Computed values

Si₀.₅Ge₀.₅(100)-(2×1) surface, each dimer atom capped by one H, etch step (*Ge)Ge(OH)3 + H2O(g) → *GeH + Ge(OH)4(g) (H2O breaking the last Ge-Ge back bond; once the site has reacted with 2 H2O), A = 1.22 nm² per surface cell
functional: rev-vdW-DF2//r2SCAN+rVV10
remark: r2SCAN+rVV10 missed its lab check on barriers; one random arrangement of the alloy
E_a from the adsorbed state: 1.60 eV
transition-state energy relative to the separated reactants: 1.16 eV
backward barrier from the adsorbed product state: 1.28 eV

TiN(111) with a full monolayer of O at the next-layer N lattice sites and 1/3 ML H bonded to O, reaction RuCp2 → C10H9Ru* + H* (by C-H scission; RuCp2 = bis(cyclopentadienyl)ruthenium), slab cell with a surface area of 0.93 nm²
functional: rev-vdW-DF2//r2SCAN+rVV10
remark: r2SCAN+rVV10 missed its lab check on barriers; a structure isn't fully relaxed
activation barrier relative to the adsorbed state: 3.40 eV
transition-state energy relative to the separated reactants: 2.58 eV

α-quartz SiO₂(0001) with a surface F density of 9.7 nm⁻², etch step (*O)SiF3 + HF(g) + HF(g) → *OH + HF(g) + SiF4(g) (HF breaking the last Si-O back bond, with a second HF as the proton's relay; once the site has reacted with 1 HF), 1.44 nm² slab model
functional: r2SCAN+rVV10
remark: this method missed its lab check on barriers; a higher saddle may lie on the way; a lower adsorbed state, with the proton already passed, may exist; the saddle covers only a later part of the step
E_a (from the adsorbed state): 1.29 eV

β-Si₃N₄(0001) with surface group densities of 6.0 nm⁻² for NH₂ and 6.0 nm⁻² for NH, etch step (*N)2(*NH)SiBr + HF(g) + H2O(g) → (*N)2SiBrF···*NH2 + H2O(g) (HF adding across the Si-N back bond (to *NH), with H2O as the proton's relay), 1.50 nm² slab model
functional: RPBE//r2SCAN+rVV10
remark: r2SCAN+rVV10 missed its lab check on barriers
E_a (from the adsorbed state): 1.70 eV
transition-state energy relative to the separated reactants: 1.21 eV

clean Si(001)-2x1, reaction InCl3(g) → InCl2* + Cl* (dissociative adsorption; the two halves go to neighbouring atoms of two dimers in one row) at whichever two nearby dimer atoms give the lowest path (bare Si and bare Si), lateral cell area of 2.36 nm²
functional: rev-vdW-DF2//r2SCAN+rVV10
remark: r2SCAN+rVV10 missed its lab check on barriers; a barrierless path may exist; a higher saddle may lie on the way; a lower path may exist; a spin crossing wasn't calculated; a state with two lone dangling bonds may have a lower, spin-polarized form; other bonds change too; the path was followed in a higher electronic state; the saddle covers only a later part of the step; the saddle may be that of another motion
E_act, measured from the start of the reaction coordinate: 0.02 eV
transition-state energy relative to the separated reactants: -2.95 eV

clean Cu(111), reaction [CH2S]H* + RuO4 → [CH2S]ORuO2(OH)* at a full inhibitor layer of methanethiol (bound by MeSH → CH3S* + ½ H2; 6.1 per nm²), slab cell with a surface area of 1.48 nm²
functional: optB88-vdW//r2SCAN+rVV10
remark: not checked against measurements; the adsorbed precursor is ionized, so this holds only at about one per cell
activation barrier relative to the adsorbed state: 1.09 eV

hydroxylated alpha-Al₂O₃ (0001) surface with 15.3 bridging OH groups per square nanometre, reaction O-AlMe2* + O3 → O-AlMe(CH2-OOOH)* (oxidant's insertion; following O-H* + AlMe3 → O-AlMe2* + CH4; the grafted Al is bonded to one O and one OH of the surface), lateral cell area of 1.37 nm²
functional: RPBE//r2SCAN+rVV10
remark: not checked against measurements; a higher saddle may lie on the way; an electron probably moves on adsorption; its electronic state is in doubt; one determinant describes ozone poorly; the surface has already gained unpaired spins
E_a from the adsorbed state: 0.84 eV
overall kinetic barrier (largest cumulative energy climb between any state and a later one): 0.86 eV

hydroxylated monoclinic HfO₂(001) surface with a bridging OH density of 7.6 nm⁻², reaction O-H* + Ti(OiPr)4 → O-Ti(OiPr)3* + iPrOH (first ligand exchange), lateral cell area of 1.06 nm²
functional: rev-vdW-DF2//r2SCAN+rVV10
remark: r2SCAN+rVV10 missed its lab check on barriers; a lower path may exist; crowded by its periodic images
E_a from the adsorbed state: 0.42 eV
transition-state energy relative to the separated reactants: -1.58 eV
backward barrier from the adsorbed products: 0.57 eV

Al₂SiO₅ in non-crystalline form, reaction Al-O + HF → Al-F + H-O of one molecule with one Al-O bond, attack at Al in 4-fold O coordination, leaving O attached to 1 Si and 1 Al with a bond angle of 121°, at one 1.72 Å bond selected for a low-energy TS
functional: r2SCAN+rVV10
remark: barely checked against measurements; a learned potential made the glass; probably about 0.2 eV too low, to judge by coupled cluster on molecules; the search is unsure in glasses with a metal; next to no barrier is left with zero-point energy; the attacked bond doesn't fully break
reaction barrier measured from the molecule's most stable state beside the bond: 0.02 eV

AlN(0001), with NH2 on three in four of the top Al atoms and NH3 on the rest, carrying the product of N-H* + MoOCl4 → N-MoOCl3* + HCl, reaction MoOCl3* + H2 → MoHCl3(OH)*, 1.00 nm² cell
functional: HSE06-D3(BJ)//r2SCAN+rVV10
remark: not checked against measurements; the polar slab has an unscreened field; the precursor's own reaction is doubtful; the reference surface relaxed to a lower form
activation barrier relative to the adsorbed state: 2.15 eV
transition-state energy relative to the separated reactants: 2.07 eV
reaction energy to the adsorbed products, relative to the separated reactants: 0.37 eV

Zr₂Al₂O₇ in non-crystalline form, reaction Al-O + NH3 → Al-NH2 + H-O of one molecule with one Al-O bond, one bond selected for low product energy, r = 1.79 Å, CN(attacked Al) = 4 O, CN(leaving O) = 2 Al + 1 Zr, angles to the bond at the leaving atom 112° and 135°
functional: PBE0-D3(BJ) on r2SCAN+rVV10 geometries
remark: barely checked against measurements; a learned potential made the glass; other bonds change too; probably about 0.2 eV too low, to judge by coupled cluster on molecules; the search is unsure in glasses with a metal; includes the molecule's move from another atom, where it may react more easily; the attacked bond doesn't fully break
reaction barrier measured from the molecule's most stable state beside the bond: 0.92 eV

Ge(100)-(2×1), with one H on each dimer atom, etch step (*Ge)2(*GeH)GeH + HF(g) + HF(g) → (*Ge)2(*GeH)GeF + HF(g) + H2(g) (HF replacing H, with a second HF as the proton's relay), 1.28 nm² cell
functional: rev-vdW-DF2//r2SCAN+rVV10
remark: r2SCAN+rVV10 missed its lab check on barriers
E_a (from the adsorbed state): 0.94 eV
transition-state energy relative to the separated reactants: 0.39 eV
backward barrier from the surface-bound products: 1.36 eV